- hydroxylated monoclinic ZrO2 (-111) facet with 4.5 μ-OH groups per nm², surface Zr atom (bonded to 6 O and H; 1.8 Å below the adsorbate-free surface's top heavy atom) beside intact adsorbed SiH2(NEt2)2, adsorbed at a surface density of 0.75 × 10¹⁴ per cm²: PBEsol ΔSCF on r2SCAN+rVV10 geometries (remark: its lab check passed, but had no case like this; its calibration, in a metal, may not carry over; a bond of the surface opens; less sure for a transition metal in a compound) Zr 3d5/2 binding energy (referenced to the vacuum level of the adsorbate-free surface, calibrated to one measured line) 185.86 eV